Calculated properties

With ωB97M-V//ωB97X-D3(BJ), we obtain for the electron-attachment-induced fragmentation of vapor-phase GeOBr into GeBr⁻ and neutral O (remark: not checked against measurements) a thermochemical threshold Eth(0 K) of 2.66 eV. With HSE06 on r2SCAN geometries, we obtain for an O atom (neighbours In at 2.08 Å (which has 5 O), In at 2.17 Å (5 O), In at 2.20 Å (6 O), In at 2.43 Å (6 O); 2.42 Å from the defect) at interstitial H (charge -1; as H on metal; nearest metals In at 1.8 Å, In at 1.9 Å, Ga at 2.8 Å, Ga at 3.0 Å and Ga at 3.7 Å) in amorphous indium-gallium oxide (3:1 In:Ga) (remark: such values missed their lab check; a learned potential made the glass; usually not the lowest form at this charge) an oxygen-17 quadrupolar coupling C_Q of 3.09 MHz and a η (EFG) of 0.67. With DFT (r2SCAN), we obtain for Fd-3m Ge_(1−x)Ga_x with x = 0.463% (2.0×10²⁰ substitutional Ga atoms per cm³) (periodically repeated neutral dopants, lattice constants fixed at the undoped r2SCAN values, no SOC, L-point conduction band edge) (remark: not checked against measurements) an energy of the zone-centre electron valley measured from the conduction-band edge, without doping of -0.061 eV, a doping shift ΔEΓ − ΔEc of the CB valley at Γ relative to the band edge of 0.006 eV, an energy of the Δ valley (0.81 of the way from Γ to X) above the conduction band minimum in the undoped host of 0.346 eV and a doping-induced change in the Δ-valley energy (k = 0.81 ΓX) relative to the conduction band edge of -0.004 eV. With ωB97M-V//r2SCAN+rVV10, we obtain for tetraisopropoxohafnium adsorbed on a full inhibitor layer of bis(dimethylamino)dimethylsilane (bound by SiMe2(NMe2)2 + H* → SiC4H12N* + C2H7N; 2.1 per nm²) on amorphous SiO2 with 4.1 OH/nm² (surface cell area 1.45 nm²) (remark: not checked against measurements; one patch of a glass that a learned potential made; the slab has a lower form) a molecular ΔE_ads (negative for binding) of -1.25 eV.